* Ta<sub>2</sub>Ir<sub>5</sub>RuSi<sub>4</sub> [I4/mmm, tetragonal]: DFT-r2SCAN shear modulus (VRH average) 137.8 GPa, isotropic Young's modulus in the Voigt–Reuss–Hill (VRH) scheme 356.6 GPa, mixing enthalpy with respect to P4/mmm TaRu<sub>3</sub>Si<sub>2</sub> and P4/mmm TaIr<sub>3</sub>Si<sub>2</sub> -75.21 meV/atom, Poisson's ratio (Hill) 0.294, longitudinal sound speed in the polycrystalline material 5.534 km/s, transverse wave speed c<sub>T</sub> in a polycrystalline solid 2.987 km/s
* Cu4In2Al2S6TeSe [P1]: PET-OMat-S (machine-learned potential) shear modulus (VRH average) 27.06 GPa, isotropic Young's modulus in the Voigt–Reuss–Hill (VRH) scheme 71.31 GPa, largest normal-mode wavenumber at the simulation cell's Brillouin-zone center 408.9 cm^-1, mixing enthalpy with respect to P1 Cu<sub>2</sub>InAlS<sub>3</sub>Se and P1 Cu<sub>2</sub>InAlS<sub>3</sub>Te 3.023 meV/atom, Poisson's ratio (Hill) 0.318, longitudinal sound speed in the polycrystalline material 4.742 km/s
* Zr3GaC [Cmcm]: SevenNet-l3i5 (machine-learned potential) shear modulus (VRH average) 46.02 GPa, isotropic Young's modulus in the Voigt–Reuss–Hill (VRH) scheme 122.2 GPa, largest normal-mode wavenumber at the simulation cell's Brillouin-zone center 513.9 cm^-1, Poisson's ratio (Hill) 0.328, longitudinal sound speed in the polycrystalline material 5.244 km/s, transverse wave speed c<sub>T</sub> in a polycrystalline solid 2.652 km/s
* Fe<sub>6</sub>Co<sub>3</sub>Pt<sub>2</sub>Ni [P4mm, tetragonal]: SevenNet-0 (machine-learned potential) shear modulus (VRH average) 58.50 GPa, isotropic Young's modulus in the Voigt–Reuss–Hill (VRH) scheme 152.6 GPa, c<sub>11</sub> 197.8 GPa, c<sub>12</sub> 81.59 GPa, c<sub>13</sub> 107.0 GPa, c<sub>33</sub> 181.4 GPa
* KSrBi [P63/mmc]: MACE-MPA-0 (machine-learned potential) shear modulus (VRH average) 12.15 GPa, isotropic Young's modulus in the Voigt–Reuss–Hill (VRH) scheme 30.51 GPa, c<sub>11</sub> 36.88 GPa, c<sub>12</sub> 16.79 GPa, c<sub>13</sub> 12.67 GPa, c<sub>33</sub> 30.98 GPa
* CaLaNiCu [Amm2, orthorhombic]: SevenNet-l3i5 (machine-learned potential) shear modulus (VRH average) 14.49 GPa, isotropic Young's modulus in the Voigt–Reuss–Hill (VRH) scheme 39.51 GPa, Poisson's ratio (Hill) 0.363, longitudinal sound speed in the polycrystalline material 3.537 km/s, transverse wave speed c<sub>T</sub> in a polycrystalline solid 1.640 km/s, elastic-constant Debye temperature T<sub>D</sub> 192.8 K
* ordered Sn<sub>0.6</sub>Si<sub>0.2</sub>Ge<sub>0.2</sub> [Imma, orthorhombic]: PET-OMAD-S (machine-learned potential) shear modulus (VRH average) 21.41 GPa, isotropic Young's modulus in the Voigt–Reuss–Hill (VRH) scheme 56.27 GPa, largest normal-mode wavenumber at the simulation cell's Brillouin-zone center 327.3 cm^-1, mixing enthalpy with respect to Imma Sn<sub>3</sub>Si<sub>2</sub> and Imma Sn<sub>3</sub>Ge<sub>2</sub> 2.869 meV/atom, Poisson's ratio (Hill) 0.314, calculated Vickers hardness (empirical relation) 3.233 GPa
* Ir21Al2Cd [Immm]: PET-MAD-S 1.6 (machine-learned potential) shear modulus (VRH average) 141.2 GPa, isotropic Young's modulus in the Voigt–Reuss–Hill (VRH) scheme 357.8 GPa, largest normal-mode wavenumber at the simulation cell's Brillouin-zone center 266.9 cm^-1, mixing enthalpy with respect to Fm-3m Ir<sub>7</sub>Cd and Fm-3m Ir<sub>7</sub>Al -9.281 meV/atom, Poisson's ratio (Hill) 0.267, longitudinal sound speed in the polycrystalline material 4.675 km/s